Simulation summary

r2SCAN run on monoclinic Eu2O3 finished: average phonon frequency of the Eu atoms = 135 cm-1, average phonon frequency of the O atoms = 342 cm-1
PBEsol with spin–orbit coupling run on PtRhMg4Si2 [#187] finished: plasma frequency ωp = 4.8 eV, root-mean-square Fermi velocity = 0.91 ×10⁶ m/s, ħω_ln = 21 meV, root-mean-square phonon energy ħω_2 weighted by electron–phonon coupling = 28 meV, EPC constant λ × second moment of the phonon energy ⟨ω²⟩ = 130 meV², λ-weighted median phonon energy = 21 meV
PBEsol+U run on rhombohedral FeBiO3 finished: highest polar LO phonon frequency = 575 cm-1
r2SCAN+U run on SrFeTeO6 [C2] finished: average phonon frequency of the Sr atoms = 124 cm-1, average phonon frequency of the Fe atoms = 299 cm-1, average phonon frequency of the Te atoms = 240 cm-1, average phonon frequency of the O atoms = 441 cm-1
r2SCAN+rVV10 run on Sr6P3N [R-3], at 300 K finished: median free path of the heat carriers = 41 nm, median group velocity of heat-carrying phonons = 2.0 km/s, τ_median of heat-conducting phonons = 19 ps
r2SCAN+U run on Sr2CoNbO6 [Fm-3m] finished: average phonon frequency of the Sr atoms = 132 cm-1, average phonon frequency of the Co atoms = 337 cm-1, average phonon frequency of the Nb atoms = 271 cm-1, average phonon frequency of the O atoms = 433 cm-1
r2SCAN with spin–orbit coupling run on PdSr2F6 [#64], negative charge carriers (e⁻) (remark: The electrons are so heavy that they may hop rather than move in bands, which the calculation assumes) finished: 600 K Seebeck coefficient when doped to 1e+18 carriers per cubic centimeter = -827 μV K⁻¹, 600 K Seebeck coefficient when doped to 1e+19 carriers per cubic centimeter = -629 μV K⁻¹, 600 K Seebeck coefficient when doped to 1e+20 carriers per cubic centimeter = -430 μV K⁻¹, 600 K Seebeck coefficient when doped to 1e+21 carriers per cubic centimeter = -226 μV K⁻¹
r2SCAN with spin–orbit coupling run on TaCu3Te2Se2 [#35], negative charge carriers (e⁻) (remark: The undoped crystal's own electrons and holes change the coefficient by 10 μV/K or more up to 10¹⁸ per cm³ at 900 K, and the second set's often at heavier doping and lower temperature too. Those values hang on the gap, and on giving electrons and holes the same relaxation time. r2SCAN usually makes a gap too narrow. HSE06 gives these bands a gap of 1.73 eV) finished: largest ratio of power factor to scattering time at 300 K = 14 ×10¹⁰ W/(m K² s), largest ratio of power factor to scattering time at 600 K = 28 ×10¹⁰ W/(m K² s), largest ratio of power factor to scattering time at 900 K = 34 ×10¹⁰ W/(m K² s)
r2SCAN run on Pb2VO2F5 [P-1] finished: root-mean-square displacement of oxygen atoms along a at 298 K = 0.135 angstrom, rms vibrational amplitude of O in the b direction at 298 K = 0.142 angstrom, rms displacement of O along c at 298 K = 0.143 angstrom, root-mean-square displacement of fluorine atoms along a at 298 K = 0.144 angstrom, rms vibrational amplitude of F in the b direction at 298 K = 0.129 angstrom, rms displacement of F along c at 298 K = 0.128 angstrom
r2SCAN run on HoSF [#129] finished: dimensionless Fröhlich coupling strength for electrons = 1.41, Eb (electron polaron) = 62 meV, e⁻ polaron eff. mass = 0.50 mₑ, hole polaron coupling constant (Froehlich alpha) = 1.95, binding energy E_pol of a hole polaron = 87 meV, polaronic hole mass = 1.1 mₑ
r2SCAN with spin–orbit coupling run on C10H26O6P2Sn [#2], negative charge carriers (e⁻) finished: 600 K Seebeck coefficient when doped to 1e+18 carriers per cubic centimeter = -721 μV K⁻¹, 600 K Seebeck coefficient when doped to 1e+19 carriers per cubic centimeter = -523 μV K⁻¹, 600 K Seebeck coefficient when doped to 1e+20 carriers per cubic centimeter = -324 μV K⁻¹, 600 K Seebeck coefficient when doped to 1e+21 carriers per cubic centimeter = -122 μV K⁻¹
r2SCAN run on Mg2Pd3O8 [C2/m], at 600 K finished: κph ∥ a = 6.4 W/(m K), lattice thermal conductivity κl in the b direction = 16 W/(m K), c-axis phonon thermal conductivity kph = 17 W/(m K)
r2SCAN with spin–orbit coupling run on Al2SrSb2 [#166], negative charge carriers (e⁻) (remark: The undoped crystal's own electrons and holes change the coefficient by 10 μV/K or more up to 10¹⁹ per cm³ at 300 K, up to 10¹⁹ at 600 K and up to 10²⁰ at 900 K, and the second set's often at heavier doping and lower temperature too. Those values hang on the gap, and on giving electrons and holes the same relaxation time. r2SCAN usually makes a gap too narrow. HSE06 gives these bands a gap of 0.29 eV) finished: largest ratio of power factor to scattering time at 300 K = 16 ×10¹⁰ W/(m K² s), largest ratio of power factor to scattering time at 600 K = 41 ×10¹⁰ W/(m K² s), largest ratio of power factor to scattering time at 900 K = 68 ×10¹⁰ W/(m K² s)
r2SCAN run on monoclinic TbO2H finished: vibrational Helmholtz free energy at 50 K = 117 meV atom⁻¹, vibrational Helmholtz free energy at 100 K = 116 meV atom⁻¹, vibrational Helmholtz free energy at 200 K = 107 meV atom⁻¹, vibrational Helmholtz free energy at 298 K = 91 meV atom⁻¹, vibrational Helmholtz free energy at 600 K = 9 meV atom⁻¹, vibrational Helmholtz free energy at 1000 K = -151 meV atom⁻¹
r2SCAN run on In2Ni [#225] finished: relative increase in electrical resistivity with temperature at 300 K = 0.35 % per K, ρ(77 K) = 0.86 μΩ·cm, electrical resistivity ρ at 300 K of a 8 nm wire oriented along the most favourable of the three axes = 15 μΩ·cm, current-weighted carrier mean free path ℓ (300 K) = 18 nm, Drude momentum relaxation time at 300 K = 17 fs, Wiedemann–Franz electronic thermal conductivity at 300 K = 150 W/(m K)
r2SCAN run on Be2Rb2Si2O7 [#34] (remark: without LO-TO splitting) finished: highest optical phonon frequency at Γ = 1167 cm-1
r2SCAN+U run on Fe2O3 [#33], at 300 K finished: frequency below which phonons contribute 50% of κL = 63 cm-1, frequency below which phonons contribute 90% of κL = 187 cm-1
r2SCAN+rVV10 run on TlLuSe2 [R-3m] finished: cell volume per atom = 27.4 A^3/atom
r2SCAN and r2SCAN+rVV10 run on SrS2O6 [R3] finished: clamped-ion dielectric permittivity ε(∞) = 2.17, ionic dielectric constant = 1.51, index of refraction = 1.47, refractive index anisotropy (Δn) = 0.015, below-gap reflectance = 0.037, optical polarizability = 11.0 Å³ per formula unit
r2SCAN run on CuLiO [#139], at 300 K finished: cubic-to-harmonic force ratio in percent at classical thermal displacements = 22, percentage of the inverse lifetime of heat-carrying phonons due to four-phonon collisions = 15, off-diagonal contribution to lattice thermal conductivity in percent = 4
HSE06 with spin–orbit coupling run on Ba2SiSe4 [#11], negative charge carriers (e⁻) finished: largest ratio of power factor to scattering time at 300 K = 10 ×10¹⁰ W/(m K² s), largest ratio of power factor to scattering time at 600 K = 22 ×10¹⁰ W/(m K² s), largest ratio of power factor to scattering time at 900 K = 33 ×10¹⁰ W/(m K² s)
r2SCAN run on CrAlBiO6 [#102], at 300 K finished: frequency below which phonons contribute 50% of κL = 73 cm-1, frequency below which phonons contribute 90% of κL = 221 cm-1
r2SCAN run on melilite-type MgSr2Si2O7 finished: Δa/a0 in percent at a ΔV/V0 of 1% = 0.31, percent change in lattice parameter c per 1% change in volume = 0.39
r2SCAN run on RuNa3H7 [#136] finished: wavenumber of the most intense infrared band = 1381 cm-1, infrared intensity IIR of the strongest IR-active phonon = 2899 km/mol, sum of IR intensities = 7020 km/mol, highest polar LO phonon frequency = 2083 cm-1